Computed values

formula; case; method; remark; activation barrier from the separately adsorbed reactants [eV]
reaction of adsorbed cyclo[C(CC)CCC(CH)CHCH] with adsorbed O to adsorbed cyclo[C(C)CCC(CC)CHCH] and OH on Ru(10-15); -; optB88-vdW//rev-vdW-DF2; the same calculation in rev-vdW-DF2 missed its lab check; 1.80
reaction Ni(dmap)* + O* → Ni(CH3N(CH2)CH2CH(CH3)O)* + OH* on Ni(111); dmap: 1-dimethylamino-2-propoxide; optB88-vdW//rev-vdW-DF2; the same calculation in rev-vdW-DF2 missed its lab check; 1.59
elementary step CH2CC* + O* → CHCC* + OH* on Mo(321); -; optB88-vdW//rev-vdW-DF2; the same calculation in rev-vdW-DF2 missed its lab check; 1.52
AlH(CH3)2* + RhF6* → AlH(CH3)2F* + RhF5* on RhAl(110) (Al/Rh termination); -; RPBE//rev-vdW-DF2; "a bond is so stretched that an adsorbate may be little more than its pieces; only an estimate, as no saddle converged"; 0.49
NH* + O* → OH* + N* on an Si-terminated tetragonal-phase MoSi2(112) slab; -; r2SCAN+rVV10//rev-vdW-DF2; the same calculation in rev-vdW-DF2 missed its lab check; 0.74
elementary step Al(C2H5)3* + CuCl* → Al(C2H5)3Cl* + Cu* on Al-terminated θ-CuAl2(001); -; rev-vdW-DF2; "this method missed its lab check; further bonds break past the saddle"; 0.45
formation of Hacac* and Rh(acac)* from Rh(acac)2* and H* on Rh(211); Hacac: acetylacetone (enol), acac: acetylacetonate; RPBE//rev-vdW-DF2; only an estimate, as no saddle converged; 1.61
elementary step CCHCH2CHCCH2CH2CHO* + O* → CCHCH2CHCCH2CH2CO* + OH* on Ir(111); -; rev-vdW-DF2; this method missed its lab check; 0.68
reaction HI* + Br* → HBr* + I* on W(110); -; rev-vdW-DF2; this method missed its lab check; 0.20
the reaction TaF5* + Si* → TaF4* + SiF* on Si-terminated TaSi2(10-12); -; rev-vdW-DF2; this method missed its lab check; 0.65
reaction TiCpCl3* + Al* → TiCpCl2* + AlCl* on Al-terminated γ-TiAl(110); -; r2SCAN+rVV10//rev-vdW-DF2; "the same calculation in rev-vdW-DF2 missed its lab check; the energy of spin polarization is rev-vdW-DF2's; the slab's lower magnetic state isn't used"; 0.23
the reaction TiI4* + AlCl3* → AlCl3I* + TiI3* on Al-terminated Al3Ti(110); -; r2SCAN+rVV10//rev-vdW-DF2; "the same calculation in rev-vdW-DF2 missed its lab check; may include the slab's own magnetism; the program warned about an electronic state; only an estimate, as no saddle converged"; 1.64
elementary step CH3CH* + O* → CH3C* + OH* on Cu(111); -; rev-vdW-DF2; this method missed its lab check; 0.91
reaction Co(acac)3* + H* → Co(acac)2* + Hacac* on Co/Si-terminated CoSi(100); Hacac: acetylacetone (enol), acac: acetylacetonate; RPBE//rev-vdW-DF2; "the saddle is only one stage's, and another may be higher; DFT didn't follow the whole path"; 1.01
step in which adsorbed WCl5 and adsorbed SiI3 react to give adsorbed WCl4 and adsorbed SiClI3 on Si-terminated tetragonal WSi2(112); -; r2SCAN+rVV10//rev-vdW-DF2; "the same calculation in rev-vdW-DF2 missed its lab check; a much lower path may exist; a reactant or product has no intact minimum; further bonds break past the saddle"; 1.42
reaction TaF* + H* → Ta* + HF* on N-terminated ε-TaN(10-11); -; RPBE//rev-vdW-DF2; "freeing the products takes more than this barrier; a reactant or product has no intact minimum"; 3.45